Simulation summary

r2SCAN+rVV10 predicts that Tl4YAgTe4 (space group P21/m) has a K0 of 27 GPa.

GGA-PBE predicts that AuGa2 (space group No. 225) has a K0 of 68 GPa.

r²SCAN predicts that SrOs2Al2B (space group No. 123) has a K0 of 131 GPa.

r²SCAN predicts that Eu2NiBeSi2 (space group No. 187) has a K0 of 73 GPa.